{"compound": "FeRh₃Ti₄", "space_group": "P4/mmm, No. 123", "method": "r²SCAN", "atomic volume [Å³ per atom]": 14.4}
{"compound": "As₄Ge₂Sr₃", "space_group": "P2₁/c, No. 14", "method": "r2SCAN+rVV10", "energy separation ΔE to the next valence band [eV]": 0.12}
{"compound": "ordered IrGe₀.₅Si₀.₅", "space_group": "Pmn2₁, No. 31", "method": "r²SCAN", "formation energy per atom [eV/atom]": -0.52}
{"compound": "SrZnGe3", "space_group": "I4mm", "method": "r²SCAN", "Zn quadrupolar coupling constant CQ (absolute value) [MHz]": 4.01, "max. NQR freq. (Zn) [MHz]": 1.20}
{"compound": "CrMn₂O₆Ta", "space_group": "R3, No. 146", "method": "r2SCAN+U", "formation energy per atom [eV/atom]": -2.53}
{"compound": "Ag₂Au₃Ge", "space_group": "Cmmm, No. 65", "method": "r²SCAN", "average QTAIM atomic volume of Ag [Å^3]": 16.1, "average QTAIM atomic volume of Au [Å^3]": 19.7, "average QTAIM atomic volume of Ge [Å^3]": 14.6}
{"compound": "Cr₂Si₆W", "space_group": "C222, No. 21", "method": "r²SCAN", "density of states effective mass for electrons [m_0]": 1.1, "effective density of states for electrons at T = 300 K [cm^-3]": 2.8e+19, "energy separation to the next conduction band [eV]": 0.25, "mh [m_0]": 0.83, "valence band DOS mass [m_0]": 1.3, "300 K effective density of valence-band states NV [cm^-3]": 3.6e+19}
{"compound": "Au₂Bi₂PtSn₂", "space_group": "C2/m, No. 12", "method": "r²SCAN", "atomic volume [Å³ per atom]": 24.4}
{"compound": "AlF₄K", "space_group": "P4/mbm, No. 127", "method": "r²SCAN", "electron mass m* in the basal (ab) plane [m_0]": 0.55, "electron effective mass along c [m_0]": 0.55}
{"compound": "HfNi4Rh", "space_group": "F-43m", "method": "r²SCAN", "modulus of rigidity (G) [GPa]": 109, "Young's modulus of elasticity [GPa]": 280, "Poisson ratio (ν)": 0.29, "volumetric mass density [g/cm3]": 11.5, "bulk modulus [GPa]": 218, "universal elastic anisotropy index": 0.01}
{"compound": "ordered Ba₀.₂₅Ca₀.₇₅Au", "space_group": "P4/mmm, No. 123", "method": "r²SCAN", "atomic volume [Å³ per atom]": 25.7}
{"compound": "Ba₂CuOP", "space_group": "P2₁/m, No. 11", "method": "r2SCAN shifted to the HSE06 gap", "calculated absorption threshold measured from the band-gap energy [eV]": 0.08, "E_onset (direct absorption, α = 10/μm) [eV]": 2.17, "absorption coefficient at 589 nm from direct transitions [per μm]": 5.4, "limiting efficiency of a 0.5-micrometre-thick solar cell based on the direct absorption spectrum [%]": 30.7}
{"compound": "AuInTi₂", "space_group": "P4/mmm, No. 123", "method": "r²SCAN", "average on-site plus induced spin moment μs per Ti [Bohr magnetons]": 1.03}
{"compound": "ZrPd7Sn2", "space_group": "I4/mmm", "method": "r²SCAN", "mean net atomic charge of Zr from Bader analysis [e]": 1.83, "mean net atomic charge of Pd from Bader analysis [e]": -0.47, "mean net atomic charge of Sn from Bader analysis [e]": 0.73}
{"compound": "PdSe₂", "space_group": "R-3m, No. 166", "method": "r2SCAN+rVV10", "ρλ along the worst axis [×10⁻¹⁶ Ω m²]": 55.9}
{"compound": "K₂P₂Pd", "space_group": "Cmcm, No. 63", "method": "r2SCAN+rVV10", "3p orbital population per K atom (occupied states)": 6.0, "centroid of the occupied K 3p PDOS (E_VBM = 0) [eV]": -14.88, "4d orbital population per Pd atom (occupied states)": 9.2, "centroid of the occupied Pd 4d PDOS (E_VBM = 0) [eV]": -2.87, "3p orbital population per P atom (occupied states)": 3.9, "centroid of the occupied P 3p PDOS (E_VBM = 0) [eV]": -2.91}
{"compound": "Fe₂O₄V", "space_group": "C2/m, No. 12", "method": "r2SCAN+U", "me* at 3° from the ab-plane normal [m_0]": 4.3, "effective mass of electrons at an angle of 3° to the crystallographic a axis [m_0]": 7.0, "electron effective mass along the b axis [m_0]": 12}
{"compound": "Co₄Se₈Zn", "space_group": "F-43m, No. 216", "method": "r²SCAN", "remark": "metallic, and in good metals electrons carry most of the heat", "Pugh's ratio B/G": 3.82, "longitudinal sound velocity [km s⁻¹]": 3.91, "shear wave velocity [km s⁻¹]": 1.72, "mean sound velocity vm [km s⁻¹]": 1.95, "Debye temperature θD [K]": 216, "glass limit of κ_lat [W m-1 K-1]": 0.57}
{"compound": "ordered Hg₀.₅Zn₀.₅Te", "space_group": "Pna2₁, No. 33", "method": "r2SCAN+rVV10", "energy separation ΔE to the next valence band [eV]": 0.00}
{"compound": "double perovskite FeO₆SbSr₂", "space_group": "P2₁/c, No. 14", "method": "r2SCAN+U", "Vzz(Sr) [×10²¹ V/m²]": -3.10, "EFG asymmetry parameter η at the Sr site": 0.22, "Sr quadrupolar coupling constant CQ (absolute value) [MHz]": 22.8, "max. NQR freq. (Sr) [MHz]": 3.79, "Vzz(Fe) [×10²¹ V/m²]": 0.31, "EFG asymmetry parameter η at the Fe site": 0.17}
{"compound": "C₁₆H₁₆Np", "space_group": "P2₁/c, No. 14", "method": "r2SCAN+rVV10", "calculated lowest direct bandgap [eV]": 1.54, "calculated energy gap including spin-orbit interaction [eV]": 1.34}
{"compound": "AsCaIrO₆", "space_group": "P-31c, No. 163", "method": "r²SCAN", "2p orbital population per O atom (occupied states)": 4.9, "centroid of the occupied O 2p PDOS (E_VBM = 0) [eV]": -4.15}
{"compound": "Ga₅Ir₆Ti", "space_group": "Immm, No. 71", "method": "r²SCAN", "formation energy per atom [eV/atom]": -0.57}
{"compound": "Li2Cr3NbO8", "space_group": "P63mc", "method": "r2SCAN+U", "formation energy per atom [eV/atom]": -2.56}